First-principles data

rhombohedral PdZrF6 (R-3), point defect V_{Zr}^0, 32-atom supercell by DFT-HSE06 → average DOS within approximately ±0.4 eV of the Fermi level 0.398 states/eV per atom
Fe3PdNi4 (Pmma), Ru substituting for Fe (site 3 of 3), 1 in 12 by r2SCAN+rVV10 (remark: doubtful: it includes the strain energy of another functional's geometry) → energy of substitution 0.68 eV
rhombohedral Ca4IrO6 (R-3c), point defect Nb_{Ir}, 1 in every 4 substituted by MACE-MPA-0 (machine-learned potential) → energy of substitution -5.93 eV
monoclinic Cu2HgGeTeS3 (Cm) by DFT-r2SCAN → formation energy per atom -0.30 eV atom⁻¹